Task: estimate the r²SCAN result for CrRh14Sc (space group No. 123).
Answer: states at the Fermi level per eV per atom of its element (Sc 3d) 0.29, states at the Fermi level per eV per atom of its element (Cr 3d) 0.80 and states at the Fermi level per eV per atom of its element (Rh 4d) 1.05